DFT results

Within r2SCAN+rVV10, the band of the bend of OH bonded to Si (mixed with the Si-O stretch of OH bonded to Si; motion of the slab's own bonds; 5 modes per cell) at the reacting site after the step O-SiMe3* + Al2Me6 → O-Al2Me5* + SiMe4 (earlier: SiMe3(NMe2) binds at O-H and loses NMe2 as HNMe2) on alpha-cristobalite SiO2 (101) surface carrying 4.9 × 10¹⁴ single silanols/cm² (simulation cell of 1.6 nm²) (remark: such values missed their lab check in r2SCAN+rVV10; the product may have lower forms) is found to have a lower end of the band's harmonic frequency range of 844 cm^-1, a highest harmonic frequency in the band of 906 cm^-1, a ν̃_harm (E ⊥ surface) of 893 cm^-1 and a harmonic IR band position for light polarized parallel to the surface of 872 cm^-1.

Within ωB97M-V//ωB97X-D3(BJ), the gas-phase protolysis TiCpCl3 + N2H4 → Ti(NH2NH)Cl3 + CpH (remark: this method missed its lab check on transition metals' reaction enthalpies) is found to have a 298 K reaction enthalpy of 30.5 kJ/mol, a Gibbs free energy of reaction at 100 °C and 1 bar of 27.6 kJ/mol, a Gibbs free energy of reaction at 200 °C and 1 bar of 26.7 kJ/mol, a Gibbs free energy of reaction at 300 °C and 1 bar of 25.7 kJ/mol and a Gibbs free energy of reaction at 400 °C and 1 bar of 24.6 kJ/mol.

A Ga atom (bonded to 1 F at 1.79 Å, 1 O at 1.89 Å and 2 As at 2.45 to 2.54 Å; bonded to the added F; 0.6 Å into the In0.5Ga0.5As from the interface) at a Ga dangling bond (backed by two As and one O) with added F (charge 0; 0.1 Å into the In0.5Ga0.5As from the interface) in a stack of Al2O3 on cation-terminated In0.5Ga0.5As(001) was studied in PBEsol ΔSCF on HSE06 geometries (remark: atoms' shifts narrowly missed their lab check; one small model of the interface; the alloy is an ordered stand-in), where its defect-induced shift in the Ga 2p binding energy of the same atom equals 0.21 eV, its Ga 2p core-level shift in the initial-state approximation, with respect to the same atom in the absence of the defect equals -0.08 eV and its final-state contribution to the Ga 2p core-level shift relative to the same atom without the defect equals 0.29 eV.

The recoil ejection of Br from the surface of initially clean Mo(110) with 1.2 Br atoms added per nm² (individual trajectory of bromine recoiling perpendicularly outward from the very top of the slab, initial kinetic energy 4.379 eV, 3 Br–Mo bonds to the surface, 0 K, 0.84 nm² cell) was studied in r2SCAN molecular dynamics, where its restoring force F acting on the recoiling Br atom at 16.61 fs equals 1.84 eV/Å, its restoring force F acting on the recoiling Br atom at 35.69 fs equals 1.81 eV/Å, its restoring force F acting on the recoiling Br atom at 54.23 fs equals 1.50 eV/Å, its restoring force F acting on the recoiling Br atom at 80.84 fs equals 1.04 eV/Å, its restoring force F acting on the recoiling Br atom at 113.35 fs equals 0.58 eV/Å and its restoring force F acting on the recoiling Br atom at 149.35 fs equals 0.33 eV/Å.

Mg migration along the Σ5 (310)[001] symmetric tilt grain boundary in fcc Al was studied in r²SCAN (remark: this method missed its lab check), where its segregation energy, E_seg, with respect to the most stable bulk site in Al (negative for attraction) equals -0.60 eV.

wurtzite AlN co-doped with Si on 4.17% of cation sites and C on 4.17% of anion sites (cell relaxed to zero stress, single Al46Si2C2N46 SQS, lowest-energy polarization inversion path found with no imposed uniformity, 48 f.u.) was studied in GGA-PBEsol (remark: not checked against measurements), where its barrier height for polarization switching equals 89.1 meV per formula unit.

Within HSE, a vacancy on the In sublattice paired with In-site Zn in bixbyite indium sesquioxide (first In site 6-coordinate by O, mean 2.18 Å, second In site 6-coordinate by O, mean 2.19 Å, spin-only moments 3 μB (charge +1) and 2 μB (charge 0)) (remark: the same atoms are lower as another defect; the spin is unsure; the host also self-traps holes; such energies were too low in their lab check) is found to have a vertical photoionization energy for hole emission from charge state +1 of 1.85 eV.

An O atom (bonded to 2 In and 1 Ga; 3.93 Å from the defect) at interstitial H (charge +1; as a hydroxyl; nearest metals Ga at 2.3 Å, In at 2.7 Å, Ga at 3.1 Å, In at 3.3 Å and Ga at 3.3 Å) in a-InGaO (In:Ga = 1:2) was studied in LAK on r2SCAN geometries (remark: such values missed their lab check; a learned potential made the glass), where its ¹⁷O quadrupolar coupling constant C_Q equals 4.38 MHz.

an added hydrogen atom in amorphous Ru37Ta37N26 (in one cell, at the highest saddle of the easiest endless path, with nearby atoms Ru 1.68, Ru 1.71, Ta 1.92 Å away) was studied in r²SCAN (remark: a learned potential made the glass), where its imaginary frequency of H with host atoms frozen, lowest of three modes equals 506 cm^-1, its partial-Hessian vibrational frequency (only the H atom displaced, middle of three modes) equals 1482 cm^-1 and its highest of the three H vibrational frequencies with host atoms fixed equals 1899 cm^-1.

Within r2SCAN on HSE06 geometries, C on N's site next to a vacancy of N in BN (F-43m) (charge +1, spin 1/2, about Cs symmetry, nucleus: B with 4 N at 1.55 to 1.60 Å, 2.41 Å from the atom with the most spin) (remark: in a test radical the isotropic part was over 25% off the all-electron value) is found to have an isotropic ¹¹B hyperfine coupling constant of 6.30 MHz and a dipolar hyperfine coupling T of ¹¹B (A∥ = a_iso + 2T) of 0.94 MHz.

Within rev-vdW-DF2, an ordered monolayer of the carboxylic acid C13H26O2 (R-COOH → RCOO* + ½ H2, R = dodecyl) on unfunctionalized ZrN(100) (remark: this kind of calculation missed its lab check) is found to have a most stable coverage by energy per molecule (among 3.18, 3.82 and 4.77) of 3.82 molecules/nm².

Within r2SCAN on r2SCAN+rVV10 geometries, a C atom (bonded to 3 H and C; one of 4 alike) of intact adsorbed Zr(NEtMe)4 on Ir(111) (clean surface) (0.63 nm⁻² coverage) is found to have a ground-state Bader charge of C of -0.03 e and a max–min spread in initial-state C 1s chemical shifts among like atoms of 0.43 eV.